Computed values

Compound; Symmetry; Method; Largest local spin moment inside an integration sphere [μB]
orthorhombic FeRu5Ga6; Immm; r²SCAN; 3.04
Tl3BiPu2Se6; C2/m; r²SCAN+rVV10; 4.83